DFT results

WC predicts that Ti2TaMoC3 in P1 (remark: doubtful: it includes the strain energy of another functional's geometry) has a relative energy vs. the P-1 ordering with 80% heteroatomic pairs of -4.730 meV atom⁻¹.